1. bare monoclinic HfO2(001), Si atom (bonded to N and 3 C) of intact adsorbed SiMe3(NMe2), coverage 0.95 per nm²: r2SCAN ΔSCF on r2SCAN+rVV10 geometries (remark: not checked against measurements; the surface is metastable, as it has a lower form; a bond of the surface opens) ΔBE(Si 2p3/2) vs. Si bonded to N and 3 C in Me3SiNMe2(g) 0.68 eV, Si 2p3/2 CLS, initial-state component, relative to Si bonded to N and 3 C in Me3SiNMe2(g) 1.75 eV, final-state relaxation contribution to the Si 2p3/2 core-level binding-energy shift vs. gaseous SiMe3(NMe2) (Si bonded to N and 3 C) -1.07 eV
2. bare Pt(111) surface, Si atom (in Cl3Si; bonded to 3 Cl, and to Pt of the surface) of the adsorbed product of the step SiCl4 → SiCl3* + Cl*, at a coverage of 0.94/nm²: RPBE ΔSCF on r2SCAN+rVV10 geometries (remark: not checked against measurements; the program warned about the relaxation's electronic state; the product may have lower forms) XPS chemical shift of Si 2p3/2 vs. Si bonded to 4 Cl in SiCl4(g) (adsorbate-free surface work function added) -3.04 eV
3. AlN(10-10) with one NH2 on each surface Al atom and one H on each surface N atom, Si atom (in SiH3; bonded to 3 H, and to N of the surface) of the adsorbed product of the step N-H* + SiH3(NiPr2) → N-SiH3* + HNiPr2, at a coverage of 1.08/nm²: HSE06 ΔSCF on r2SCAN+rVV10 geometries (remark: not checked against measurements; the product may have lower forms) shift in Si 2p3/2 binding energy from that of Si bonded to 3 H and N in SiH3(NiPr2) vapor -1.32 eV
4. hydroxyl-covered wurtzite-type ZnO(0001) bearing 5.6 bridge-bonded OH groups per square nanometer, Si atom (bonded to N and 3 C) of intact adsorbed SiMe3(NMe2), at a coverage of 0.92/nm²: HSE06 ΔSCF on r2SCAN+rVV10 geometries (remark: not checked against measurements; the slab has an unscreened polarization field; a bond of the surface opens) ΔBE(Si 2p3/2) vs. Si bonded to N and 3 C in Me3SiNMe2(g) -0.96 eV
5. bare α-Al2O3(0001), Si atom (bonded to 3 O of the surface) of reacted SiCl2 (split into Si (on O) and 2 × Cl (on Al)), coverage 0.73 per nm²: PBEsol ΔSCF on r2SCAN+rVV10 geometries (remark: not checked against measurements; other products may be lower) shift in Si 2p3/2 core ionisation energy relative to silicon attached to 2 Cl in SiCl2 gas -2.87 eV
6. (101) face of alpha-cristobalite SiO2 carrying 4.9 hydroxyls per square nanometre as single silanols, Si atom (in C3H9O2Si; bonded to 2 O and C, and to O of the surface) of the adsorbed product of the step O-H* + SiMe(OMe)3 → O-SiMe(OMe)2* + MeOH, at a coverage of 0.61/nm²: r2SCAN ΔSCF on r2SCAN+rVV10 geometries (remark: not checked against measurements; the product may have lower forms) core-level Si 2p3/2 binding-energy shift (relative to Si bonded to 3 O and C in gaseous SiMe(OMe)3) 0.85 eV, initial-state part of the Si 2p3/2 shift (relative to Si bonded to 3 O and C in gaseous SiMe(OMe)3) 1.47 eV, final-state (screening) part of the Si 2p3/2 shift (relative to Si bonded to 3 O and C in gaseous SiMe(OMe)3) -0.62 eV
7. clean (-111)-oriented monoclinic ZrO2 surface, Si atom (in Br3Si; bonded to 3 Br, and to O of the surface) of reacted SiBr4 (split into Br3Si (on O and Zr) and Br (on Zr)), at a coverage of 0.75/nm²: HSE06 ΔSCF on r2SCAN+rVV10 geometries (remark: not checked against measurements; other products may be lower) shift in Si 2p3/2 core ionisation energy relative to silicon attached to 4 Br in SiBr4 gas -1.10 eV
8. hydroxylated hexagonal La2O3(0001), with 10.0 OH per nm², Si atom (in Cl3Si; bonded to 3 Cl, and to O of the surface) of reacted SiCl4 (split into Cl3Si (on O) and Cl (on La)), coverage 0.83 per nm²: HSE06 ΔSCF on r2SCAN+rVV10 geometries (remark: not checked against measurements; one of several forms of this termination; the surface is metastable, as it has a lower form; other products may be lower; a little less sure, as it converged slowly) shift in Si 2p3/2 core ionisation energy relative to silicon attached to 4 Cl in SiCl4 gas -3.50 eV
9. bare MgO(100) surface, Si atom (bonded to 2 H and 2 N, and to O of the surface) of intact adsorbed SiH2(NEt2)2, at a coverage of 0.57/nm²: HSE06 ΔSCF on r2SCAN+rVV10 geometries (remark: not checked against measurements) Si 2p3/2 chemical shift relative to Si bonded to 2 H and 2 N in gaseous bis(diethylamino)silane -0.82 eV
10. clean β-Si3N4(0001) slab, Si atom (in C5H16NSi2; bonded to N and 2 C, and to N of the surface) of reacted SiMe3(NHSiMe3) (split into C5H16NSi2 (on N and Si) and CH3 (on Si)), at a coverage of 0.67/nm²: HSE06 ΔSCF on r2SCAN+rVV10 geometries (remark: not checked against measurements; the surface is metastable, as it has a lower form; other products may be lower) Si 2p3/2 core-level binding energy shift relative to Si bonded to N and 3 C in SiMe3(NHSiMe3) vapor 1.18 eV